Compound & System & Functional & Remark & Result \\
\hline
amorphous HfO2 with 6.7×10¹⁴ OH/cm² & inhibitor layer of butylamine (bound by BuNH2 + OH* → C4H10N* + H2O), A = 1.19 nm² per cell & HSE06-D3(BJ)//r²SCAN+rVV10 & r2SCAN+rVV10 missed its lab check on layers' densities and losses; one patch of a glass that a learned potential made; the full layer is unfavourable at 200 °C and 100 Pa & incremental reaction energy per molecule from 3.3 to 4.2 molecules per nm² 0.30 eV; incremental reaction energy per molecule from 4.2 to 5 molecules per nm² 1.01 eV \\
pristine Cu(111) & inhibitor layer of butyltrihydroxysilane (bound by Si(nBu)(OH)3 → SiC4H11O3* + ½ H2), A = 1.48 nm² per cell & r²SCAN+rVV10 & this method missed its lab check on layers' densities and losses & incremental reaction energy per molecule from 0 to 0.7 molecules per nm² -1.20 eV; incremental reaction energy per molecule from 0.7 to 1.3 molecules per nm² -1.46 eV; incremental reaction energy per molecule from 1.3 to 2 molecules per nm² -1.63 eV; incremental reaction energy per molecule from 2 to 2.7 molecules per nm² -1.28 eV; incremental reaction energy per molecule from 2.7 to 3.4 molecules per nm² -1.64 eV; incremental reaction energy per molecule from 3.4 to 4 molecules per nm² -1.44 eV \\
amorphous Al2O3 with 7.2×10¹⁴ OH/cm² & inhibitor layer of (dimethylamino)dimethyl(octyl)silane (bound by SiMe2(nOct)(NMe2) + H* → SiC10H23* + C2H7N), A = 1.11 nm² per cell & r²SCAN+rVV10 & this method missed its lab check on layers' densities and losses; one patch of a glass that a learned potential made; the slab has a lower form & incremental reaction energy per molecule from 0 to 0.9 molecules per nm² -1.64 eV; incremental reaction energy per molecule from 0.9 to 1.8 molecules per nm² -1.23 eV; incremental reaction energy per molecule from 1.8 to 2.7 molecules per nm² -1.24 eV; incremental reaction energy per molecule from 2.7 to 3.6 molecules per nm² -0.66 eV \\
bare W(110) & ordered monolayer of the phosphonic acid C4H11O3P (R-PO(OH)2 → RPO3* + H2, R = butyl) & rev-vdW-DF2 & not checked against measurements; a small difference, which magnifies errors & ΔE_rxn per additional molecule for a coverage change from 3.54 to 4.04 nm⁻² (exothermic if negative) -3.8 eV; ΔE_rxn per additional molecule for a coverage change from 4.04 to 4.72 nm⁻² (exothermic if negative) -3.8 eV \\
amorphous SiO2 with a methylated surface, used as a model of SiOCH, having 2.8 Si-CH3 and 1.4 OH per square nanometer & inhibitor layer of dichlorodimethylsilane (bound by SiMe2Cl2 + H* → SiC2H6Cl* + HCl), A = 1.45 nm² per cell & optB88-vdW//r²SCAN+rVV10 & r2SCAN+rVV10 missed its lab check on layers' densities and losses; another form might fill its gaps; one patch of a glass that a learned potential made; the slab may have a lower form; this layer may not form & incremental reaction energy per molecule from 0 to 0.7 molecules per nm² -0.53 eV; incremental reaction energy per molecule from 0.7 to 1.4 molecules per nm² 0.65 eV \\
clean molybdenum (110) surface & ordered monolayer of the alkyne C12H5F17 (R-C≡CH → RCC* + ½ H2, R = 1H,1H,2H,2H-perfluorodecyl) & r²SCAN+rVV10 on rev-vdW-DF2 geometries & not checked against measurements; a small difference, which magnifies errors & ΔE_rxn per additional molecule for a coverage change from 2.38 to 2.86 nm⁻² (exothermic if negative) -4.2 eV; ΔE_rxn per additional molecule for a coverage change from 2.86 to 3.58 nm⁻² (exothermic if negative) -4.9 eV \\